- Sc$_3$RhPt$_3$ (R-3): OFR2 density of states within about 0.4 eV of the Fermi level 0.482 states/eV per atom
- AlNbO$_4$ (P2/c): HSE06 shortest distance between two atoms 1.883 Å
- SnGe$_{13}$C$_2$ (Cm), neutral germanium vacancy (site 10 of 13), 48-atom simulation cell: rev-vdW-DF2 density of states within about 0.4 eV of the Fermi level 0.173 states/eV per atom
- Mg9Si5 (P63/m), Ge substituting for Si (site 2 of 3), 1 in 10: r²SCAN substitution energy -0.35 eV
- Ti$_4$C$_3$Ge (P6$_3$/mmc): MS1 density of states within about 0.4 eV of the Fermi level 0.267 states/eV per atom
- MnFe$_2$Pt$_8$(100) surface (C2/m), film thickness 13.3 Å: vdW-DF2 net magnetic moment 1.09 μB per atom
- Au$_2$Ni$_3$Sn$_2$ (R-3m), neutral nickel antisite on the gold site, 28-atom supercell, referenced to the pure elements: r²SCAN+rVV10 formation energy 0.42 eV
- Ti$_3$Pt$_3$GeSi$_2$ (Imm2), neutral germanium vacancy, 36-atom supercell, referenced to the pure elements: r²SCAN+rVV10 formation energy 4.31 eV
- V$_3$SiC (Pnma), neutral silicon vacancy, 40-atom supercell, referenced to the pure elements: LDA (remark: doubtful: it includes the strain energy of another functional's geometry) formation energy 4.06 eV
- AgCuIn$_2$Te$_4$(100) surface (I-42m), film thickness 9.5 Å: LDA electron affinity 4.82 eV
- Mg$_2$HfO$_4$ (Fd-3m), neutral magnesium vacancy, 28-atom simulation cell: HSE06 calculated widest gap near the Fermi level 4.162 eV, calculated gap between filled and empty levels 0.861 eV, net spin moment of the cell 2 μB, largest spin moment on one atom 0.410 μB
- SrYSe$_2$F (P4/nmm): r²SCAN volume 24.3 Å³ per atom
- BaCrS2 (P4/nmm), Y substituting for Ba, 1 in 8: r²SCAN+rVV10 (remark: doubtful) net spin moment of the cell 0.235 μB, largest spin moment on one atom 3.394 μB
- Pd$_7$Cu$_4$Ga (P-3m1), rhodium-on-palladium substitution (next to 6 Cu and 8 Pd), 1 of 21 replaced: HSE12 density of states within about 0.4 eV of the Fermi level 0.293 states/eV per atom
- Ca$_2$Sb$_2$O$_2$Se$_3$ (C2/m): LDA volume 20.8 Å³ per atom
- BaAuSn$_3$(100) surface (I4mm), film thickness 7.5 Å: HSE12+SOC calculated band gap 0.00 eV
- YInV$_2$O$_8$ (I-4m2): r²SCAN hole mass (harmonic mean over directions) 3.869 m_e
- Y$_3$PSe$_2$, thin (10-10)-oriented layer, parent-cubic {211} orientation, thickness of about 14 Å, with replacement of the outermost yttrium by scandium: PBEsol density of states within about 0.2 eV of the Fermi level 0.486 states/eV per atom
- InAl$_7$As$_7$Sb (Cm), neutral arsenic vacancy (site 7 of 7), 48-atom simulation cell: r²SCAN mean outward shift of the defect site's first shell of neighbours -0.179 Å, largest shift of a host atom 0.579 Å
- LaPdZn (Pnma): HSEsol density of states within about 0.4 eV of the Fermi level 0.508 states/eV per atom
- NbW4 (C2/m), (110) surface, 12.7 Å film: r²SCAN+SOC surface energy 3.72 J/m²
- SrCa$_3$Ag$_3$Pd (Pmm2): SOGGA (remark: doubtful: it includes the strain energy of another functional's geometry) formation energy -0.27 eV per atom
- TiMoS$_2$Se$_2$ (P3m1), chlorine-on-sulfur substitution (next to 3 Ti), 1 of 8 replaced: HSE06+D3(BJ) density of states within about 0.4 eV of the Fermi level 0.238 states/eV per atom
- ScPt$_6$Al (P4/mmm): r²SCAN+SOC density of states within about 0.4 eV of the Fermi level 0.550 states/eV per atom